Computed values

compound  space group  theory  result  measured
BaCuScTeS2  Cmcm  r2SCAN+rVV10 shifted to the HSE06 gap  static refractive index n(0) 2.70; optical dielectric constant 7.31; n at 589 nm 3.15; optical birefringence (λ → ∞) 0.217; birefringence Δn at 589 nm 0.616; direct absorption edge (α = 1 μm⁻¹) 2.13 eV  -
CeMgPa2O8  I-4m2  r2SCAN shifted to the HSE06 gap  static refractive index n(0) 2.23; optical dielectric constant 4.97; n at 589 nm 2.31; optical birefringence (λ → ∞) 0.006; birefringence Δn at 589 nm 0.004; Abbe coefficient 21  -
monoclinic PbCH5SBr3  Pm  r2SCAN shifted to the HSE06 gap+SOC  static refractive index n(0) 2.17; optical dielectric constant 4.72; n at 589 nm 2.42; optical birefringence (λ → ∞) 0.128; birefringence Δn at 589 nm 0.176; direct absorption edge (α = 1 μm⁻¹) 1.47 eV  -
monoclinic Li3AtBr2  Cc  r2SCAN shifted to the HSE06 gap+SOC  static refractive index n(0) 1.79; optical dielectric constant 3.21; n at 589 nm 1.84; optical birefringence (λ → ∞) 0.004; birefringence Δn at 589 nm 0.006; Abbe coefficient 25  -
monoclinic BiCa2TlCl8  P2/m  r2SCAN shifted to the HSE06 gap+SOC  static refractive index n(0) 1.90; optical dielectric constant 3.62; n at 589 nm 1.97; optical birefringence (λ → ∞) 0.015; birefringence Δn at 589 nm 0.011; direct absorption edge (α = 1 μm⁻¹) 3.56 eV  -
CdTa(BF4)F6  P21/c  r2SCAN shifted to the HSE06 gap  static refractive index n(0) 1.48; optical dielectric constant 2.20; n at 589 nm 1.49; optical birefringence (λ → ∞) 0.013; birefringence Δn at 589 nm 0.014; Abbe coefficient 78  -
raspite (lead tungstate)  P21/c  r2SCAN shifted to the HSE06 gap  static refractive index n(0) 2.21; optical dielectric constant 4.87; n at 589 nm 2.28; optical birefringence (λ → ∞) 0.090; birefringence Δn at 589 nm 0.104; Abbe coefficient 22  refractive index 2.27 (raspite, at 589 nm); PbWO4 (I41/a): electronic permittivity 4.3 (single crystal, in the basal plane, 293 K, infrared reflectivity oscillator fit); PbWO4 (stolzite, I41/a): size of the birefringence 0.08 (at 589 nm)
triclinic C6H4O2N2  P-1  r2SCAN+rVV10 shifted to the HSE06 gap  static refractive index n(0) 1.96; optical dielectric constant 3.82; n at 589 nm 2.13; optical birefringence (λ → ∞) 0.776; birefringence Δn at 589 nm 1.078; direct absorption edge (α = 1 μm⁻¹) 2.77 eV  -
tetragonal CaTlRbBr4  I4mm  r2SCAN+rVV10 shifted to the HSE06 gap  static refractive index n(0) 1.79; optical dielectric constant 3.20; n at 589 nm 1.83; optical birefringence (λ → ∞) 0.045; birefringence Δn at 589 nm 0.049; Abbe coefficient 25  -
trigonal InHgSI  P3m1  r2SCAN+rVV10 shifted to the HSE06 gap  static refractive index n(0) 2.61; optical dielectric constant 6.83; n at 589 nm 2.86; optical birefringence (λ → ∞) 0.299; birefringence Δn at 589 nm 0.448; direct absorption edge (α = 1 μm⁻¹) 1.60 eV  -
monoclinic Fe2TlCs3Cl8  C2  r2SCAN+U+rVV10 shifted to the HSE06 gap  static refractive index n(0) 1.73; optical dielectric constant 2.98; n at 589 nm 1.76; optical birefringence (λ → ∞) 0.012; birefringence Δn at 589 nm 0.013; Abbe coefficient 31  -
monoclinic ZnC2O4N4H6 (zinc hydrazinecarboxylate)  Pc  r2SCAN+rVV10 shifted to the HSE06 gap  static refractive index n(0) 1.67; optical dielectric constant 2.77; n at 589 nm 1.68; optical birefringence (λ → ∞) 0.151; birefringence Δn at 589 nm 0.157; Abbe coefficient 64  -
orthorhombic PbZrO3 (lead zirconate)  Amm2  r2SCAN shifted to the HSE06 gap  static refractive index n(0) 2.29; optical dielectric constant 5.24; n at 589 nm 2.37; optical birefringence (λ → ∞) 0.045; birefringence Δn at 589 nm 0.051; Abbe coefficient 23  PbZrO3 (Pbam): refractive index 2.2 (at 589 nm, greatest principal value), electronic permittivity 4.8
triclinic C10H8N2S  P-1  r2SCAN+rVV10 shifted to the HSE06 gap  static refractive index n(0) 1.88; optical dielectric constant 3.52; n at 589 nm 1.94; optical birefringence (λ → ∞) 0.379; birefringence Δn at 589 nm 0.434; Abbe coefficient 19  -
monoclinic Cs2H4TeO6  C2/c  r2SCAN+rVV10 shifted to the HSE06 gap  static refractive index n(0) 1.63; optical dielectric constant 2.65; n at 589 nm 1.64; optical birefringence (λ → ∞) 0.014; birefringence Δn at 589 nm 0.013; Abbe coefficient 54  -
rhombohedral RuBa3NaO6  R-3c  r2SCAN shifted to the HSE06 gap  static refractive index n(0) 2.12; optical dielectric constant 4.51; n at 589 nm 2.23; optical birefringence (λ → ∞) 0.004; birefringence Δn at 589 nm 0.012; Abbe coefficient 10  -
Mn2FeF6  P42/mnm  r2SCAN+U shifted to the HSE06 gap  static refractive index n(0) 1.52; optical dielectric constant 2.32; n at 589 nm 1.54; optical birefringence (λ → ∞) 0.015; birefringence Δn at 589 nm 0.015; Abbe coefficient 56  -
CaZnF4  I41/a  r2SCAN shifted to the HSE06 gap  static refractive index n(0) 1.47; optical dielectric constant 2.17; n at 589 nm 1.48; optical birefringence (λ → ∞) 0.006; birefringence Δn at 589 nm 0.007; Abbe coefficient 97  refractive index 1.455 (at 589 nm, least principal value)
rhombohedral PuBaCl6  R-3  r2SCAN+rVV10 shifted to the HSE06 gap  static refractive index n(0) 1.77; optical dielectric constant 3.13; n at 589 nm 1.81; optical birefringence (λ → ∞) 0.028; birefringence Δn at 589 nm 0.037; Abbe coefficient 22  -
rhombohedral PdMnAg2Cl6  R3  r2SCAN+U shifted to the HSE06 gap  static refractive index n(0) 2.17; optical dielectric constant 4.69; n at 589 nm 2.45; optical birefringence (λ → ∞) 0.052; birefringence Δn at 589 nm 0.097; direct absorption edge (α = 1 μm⁻¹) 2.34 eV  -
rhombohedral BaB2H6  R3m  r2SCAN+rVV10 shifted to the HSE06 gap  static refractive index n(0) 1.78; optical dielectric constant 3.18; n at 589 nm 1.82; optical birefringence (λ → ∞) 0.060; birefringence Δn at 589 nm 0.062; Abbe coefficient 34  -
trigonal AlBaSiH  P3m1  r2SCAN shifted to the HSE06 gap  static refractive index n(0) 3.40; optical dielectric constant 11.6; n at 589 nm 4.20; optical birefringence (λ → ∞) 0.291; birefringence Δn at 589 nm 0.739; direct absorption edge (α = 1 μm⁻¹) 1.64 eV  -
monoclinic C11H11N3  C2  r2SCAN+rVV10 shifted to the HSE06 gap  static refractive index n(0) 1.97; optical dielectric constant 3.89; n at 589 nm 2.18; optical birefringence (λ → ∞) 0.656; birefringence Δn at 589 nm 0.997; Abbe coefficient 3.9  -
SnIBr  P3m1  r2SCAN+rVV10 shifted to the HSE06 gap  static refractive index n(0) 2.49; optical dielectric constant 6.19; n at 589 nm 2.71; optical birefringence (λ → ∞) 0.082; birefringence Δn at 589 nm 0.105; direct absorption edge (α = 1 μm⁻¹) 2.81 eV  -